Within GGA-PBEsol, the monoclinic In<sub>5</sub>ZnPd<sub>6</sub> (010) surface (space group C2/m) (20.5 Å film) is found to have a surface energy of 0.93 J/m2.
the cubic GaInAgLa (110) surface (space group F-43m) (12.6 Å film) was studied in WC (remark: doubtful: it includes the strain energy of another functional's geometry), where its surface energy equals 0.93 J/m2.